Computed values

When hydrolytic cleavage of the gallium–nitrogen bond of the GaN model compound Ga(OH)₂(H₂O)-NHGa(OH)₂(H₂O) by H₃O⁺ in aqueous acid (microsolvated by 3 additional H2O, c(etchant) = 1 mol/L, bond hydrolysis) is calculated with PBE0-D3(BJ)/SMD//B3LYP-D4 (remark: this method missed its lab check; the change with temperature is unreliable; the metal has fewer neighbors than in many solids, so may react far more easily than its film; the metal may hold too few waters; ωB97M-V's barriers on metals are below measured ones; forms with a further bridge, which can be much lower, were left out), the log10 of the Eyring rate per bond in s⁻¹ (80 °C, 1 mol/L of etchant) is 3.9 and the log10 of the Eyring rate per bond in s⁻¹ (160 °C, 1 mol/L of etchant) is 5.0.
We ran PBE0-D3(BJ)/SMD//B3LYP-D4 on HF₂⁻-mediated Sc–O bond scission in the Sc₂O₃ model cluster Sc(OH)F(H₂O)-OSc(OH)₂(H₂O) in water (explicit solvation by 3 further H2O, 1 mol dm⁻³ etchant, mechanism in which the metal first coordinates the new ligand) (remark: this method missed its lab check; the change with temperature is unreliable; the metal has fewer neighbors than in many solids, so may react far more easily than its film; the metal may hold too few waters; ωB97M-V's barriers on metals are below measured ones; forms with a further bridge, which can be much lower, were left out) and found that its log10 of the Eyring rate per bond in s⁻¹ (80 °C, 1 mol/L of etchant) is 6.0.